Computed values

With transition-state theory on HSE06-D3(BJ)//r2SCAN+rVV10 with a ωB97M-V cluster correction, we obtain for the etch step (*Ge)2Ge(OH)2 + H2O(g) → (*Ge)Ge(OH)3 + *GeH (H2O breaking the Ge-Ge back bond; once the site has reacted with 1 H2O) on Ge(111):H (1 H per top Ge) (simulation box with 1.25 nm² in-plane area) (remark: r2SCAN+rVV10 missed its lab check on barriers) a log10 of the reaction rate per free site in s⁻¹ from the gas phase at 1 Torr and 25 °C of -18.1, a log10 of the reaction rate per free site in s⁻¹ from the gas phase at 1 Torr and 250 °C of -9.5, a log10 of the reaction rate per free site in s⁻¹ from the gas phase at 1 Torr and 600 °C of -4.7, a log base 10 of the per-second reaction rate constant of the adsorbed species at 25 °C of -14.0, a log base 10 of the per-second reaction rate constant of the adsorbed species at 250 °C of -2.7 and a log base 10 of the per-second reaction rate constant of the adsorbed species at 600 °C of 3.4. Calculations on the etch step (*O)3SiF + H2O(g) → (*O)2SiF(OH) + *OH (H2O breaking the Si-O back bond) on (101̄0) α-quartz SiO₂ bearing 7.6 vicinal OH groups per nm² (simulation box with 1.31 nm² in-plane area) with transition-state theory on r2SCAN+rVV10 (remark: this method missed its lab check on barriers) yield a log10 of the reaction rate per free site in s⁻¹ from the gas phase at 1 Torr and 250 °C of -5.6, a log10 of the reaction rate per free site in s⁻¹ from the gas phase at 1 Torr and 600 °C of -2.7, a log base 10 of the per-second reaction rate constant of the adsorbed species at 25 °C of -13.2, a log base 10 of the per-second reaction rate constant of the adsorbed species at 250 °C of -2.4 and a log base 10 of the per-second reaction rate constant of the adsorbed species at 600 °C of 3.3. Calculations on the reaction GeH3SiH3(g) → GeH3* + SiH3* (dissociative adsorption) at the two atoms of one dimer (bare Si and bare Si) on otherwise Cl-covered Si(001)-2×1 (2.36 nm² cell) with transition-state theory on HSE06-D3(BJ)//r2SCAN+rVV10 (remark: r2SCAN+rVV10 missed its lab check on barriers; a lower path may exist) yield a log10 of the reaction rate per free site (s⁻¹) from the gas phase at 1 Torr and 400 °C of 1.8, a log10 of the reaction rate per free site (s⁻¹) from the gas phase at 1 Torr and 600 °C of 1.9, a log10 of the reaction rate per free site (s⁻¹) from the gas phase at 1 Torr and 800 °C of 1.9, a log10 of the reaction rate per free site (s⁻¹) from the gas phase at 1 Torr and 1000 °C of 2.0, a base-10 log of the elementary-step rate constant, in s⁻¹, from the adsorbed initial state at 400 °C of 6.4 and a base-10 log of the elementary-step rate constant, in s⁻¹, from the adsorbed initial state at 600 °C of 7.9.